DFT results

HISS gives monoclinic La4SbN2 (P21/m, no. 11) an electronic density of states near the Fermi level (within about 0.4 eV) of 0.463 states/eV per atom. DFT-LDA gives substitutional Zn on the Al site (Zn_Al) (site 2 of 2) in D022 VAl3 (I4/mmm, no. 139) (1 in 27) an electronic density of states near the Fermi level (within about 0.4 eV) of 0.334 states/eV per atom. r2SCAN meta-GGA predicts that a neutral native Sn interstitial (Sn_i) in cubic Ba-Pd-Sn compound BaPdSn (P213, no. 198) (24-atom cell) has an electronic density of states near the Fermi level (within about 0.4 eV) of 0.424 states/eV per atom. HSE12s gives a neutral Al-on-Zr antisite defect (Al_Zr) in tetragonal Zr-Ni-Al compound Zr2NiAl8 (P4/mmm, no. 123) (33-atom cell) an electronic density of states near the Fermi level (within about 0.4 eV) of 0.294 states/eV per atom. DFT (PBEsol) gives tetragonal Mo-Pd-Au compound MoPd12Au3 (P4/mmm, no. 123) an electronic density of states near the Fermi level (within about 0.4 eV) of 1.090 states/eV per atom. HSE12s gives monoclinic Sc4BBrCl4 (C2/m, no. 12) an electronic density of states near the Fermi level (within about 0.4 eV) of 0.306 states/eV per atom. r²SCAN+D3(BJ)-ATM+SOC predicts that the neutral C vacancy (V_C) (site 6 of 8) in monoclinic Zr3Ta5C8 (zirconium tantalum carbide) (Cm, no. 8) (48-atom cell) has an electronic density of states near the Fermi level (within about 0.4 eV) of 0.256 states/eV per atom. r2SCAN meta-GGA gives triclinic RaIrPtSe5O (P1, no. 1) an electronic density of states near the Fermi level (within about 0.4 eV) of 0.607 states/eV per atom. mBEEF gives hexagonal Co-Ni-Cu compound Co4NiCu (P-6, no. 174) an electronic density of states near the Fermi level (within about 0.4 eV) of 0.795 states/eV per atom, a spin polarisation of the electronic states near the Fermi level of -64.44 % and a largest atomic spin magnetic moment of 1.965 Bohr magnetons. DFT-LDA predicts that tetragonal Y5BSe4 (I4/m, no. 87) has an electronic density of states near the Fermi level (within about 0.4 eV) of 0.345 states/eV per atom. HSE06 hybrid DFT predicts that substitutional Cd on the Ga site (Cd_Ga) in rhombohedral Y-Pd-Ag-Ga compound Y4PdAg2Ga (R-3m, no. 166) (1 in 4) has an electronic density of states near the Fermi level (within about 0.4 eV) of 0.528 states/eV per atom. SCAN+rVV10 gives hexagonal MgB2 an electronic density of states near the Fermi level (within about 0.4 eV) of 0.215 states/eV per atom. HISS predicts that the neutral Si vacancy (Vac_Si) (next to 4 Si, 2 Ti and 2 V) in orthorhombic ZrTi2VSi8 (zirconium titanium vanadium silicide) (Amm2, no. 38) (36-atom cell) has an electronic density of states near the Fermi level (within about 0.4 eV) of 0.195 states/eV per atom. r2SCAN meta-GGA predicts that tetragonal Y2HfN3 (yttrium hafnium nitride) (I4/mmm, no. 139) has an electronic density of states near the Fermi level (within about 0.4 eV) of 0.174 states/eV per atom. vdW-DF gives orthorhombic Rh-Pt-Al compound Rh5PtAl6 (Cmmm, no. 65) an electronic density of states near the Fermi level (within about 0.4 eV) of 0.326 states/eV per atom. OFR2 gives substitutional Bi on the Te site (Bi_Te) (site 8 of 8) in trigonal W2TiMoTe8 (tungsten titanium molybdenum telluride) (P3m1, no. 156) (1 in 24) an electronic density of states near the Fermi level (within about 0.4 eV) of 0.363 states/eV per atom. DFT (PBEsol) predicts that substitutional Au on the W site (Au_W) in hP12-WB2 (1 in 16) has an electronic density of states near the Fermi level (within about 0.4 eV) of 0.269 states/eV per atom. DFT (PBEsol) predicts that Ba3CaRu2O8Cl (P1) (far pair) has an electronic density of states near the Fermi level (within about 0.4 eV) of 0.580 states/eV per atom and a pairwise interaction energy ΔE_int (positive = repulsive) of -0.131 eV. mBEEF predicts that TiRuAl5 (P4/mmm) has an electronic density of states near the Fermi level (within about 0.4 eV) of 0.403 states/eV per atom. HSE06 hybrid DFT predicts that the neutral La vacancy (V_La) in tetragonal La-Ag-Ga compound LaAgGa6 (P4/mmm, no. 123) (32-atom cell) has an electronic density of states near the Fermi level (within about 0.4 eV) of 0.255 states/eV per atom. rVV10 gives Bi substituting for Se (site 3 of 4) in Hf5S4Se4Te2 (Cm) (1 in 8) an electronic density of states near the Fermi level (within about 0.4 eV) of 0.219 states/eV per atom. DFT (PBEsol) predicts that neutral interstitial H (H_i) in tetragonal Sr-Y-Zn compound SrY3Zn4 (P4/mmm, no. 123) (32-atom cell) has an electronic density of states near the Fermi level (within about 0.4 eV) of 0.784 states/eV per atom. DFT-LDA predicts that substitutional In on the Ti site (In_Ti) in trigonal Ti2SnS6 (titanium tin sulfide) (P-31m, no. 162) (1 in 6) has an electronic density of states near the Fermi level (within about 0.4 eV) of 0.343 states/eV per atom. rMS-RPBEl predicts that substitutional S on the As site (S_As) in tetragonal In2AsSb (P4/nmm, no. 129) (1 in 8) has an electronic density of states near the Fermi level (within about 0.4 eV) of 0.377 states/eV per atom. GFN1-xTB (tight binding) gives monoclinic TiMo3S5Se3 (Cm, no. 8) (remark: doubtful: it relaxed to a cell whose proportions differ from the given one's by over 8%) an electronic density of states near the Fermi level (within about 0.4 eV) of 0.448 states/eV per atom. HSE06 hybrid DFT predicts that Au3Cu5 (Cmmm) has an electronic density of states near the Fermi level (within about 0.4 eV) of 0.212 states/eV per atom. r²SCAN+SOC predicts that the neutral Nb vacancy (V_Nb) in cubic Nb-Pd-Cu compound NbPdCu4 (F-43m, no. 216) (24-atom cell) has an electronic density of states near the Fermi level (within about 0.4 eV) of 0.454 states/eV per atom. HSE06 hybrid DFT predicts that substitutional F on the Cl site (F_Cl) in tetragonal La3Ga4Cl (lanthanum gallium chloride) (I4/mcm, no. 140) (1 in 4) has an electronic density of states near the Fermi level (within about 0.4 eV) of 0.277 states/eV per atom. HSE06 hybrid DFT gives BaSr2Fe3O9 (P-3m1) an electronic density of states near the Fermi level (within about 0.4 eV) of 0.086 states/eV per atom, a spin polarisation of the electronic states near the Fermi level of 97.66 %, a largest atomic spin magnetic moment of 3.673 Bohr magnetons and a mixing enthalpy with respect to Pm-3m BaFeO3 and Pm-3m SrFeO3 of 5.734 meV/atom. BEEF-vdW predicts that the neutral Ni vacancy (V_Ni) (next to 3 Ag and 8 In) in trigonal Pd-Ni-Ag-In compound PdNi2Ag3In9 (P3m1, no. 156) (45-atom cell) has an electronic density of states near the Fermi level (within about 0.4 eV) of 0.333 states/eV per atom. DFT (PBEsol) gives Y3NiAl3Ge2 (P31m) an electronic density of states near the Fermi level (within about 0.4 eV) of 0.447 states/eV per atom. r²SCAN+rVV10 predicts that Nb3ReSe8 (Cm) has an electronic density of states near the Fermi level (within about 0.4 eV) of 0.414 states/eV per atom.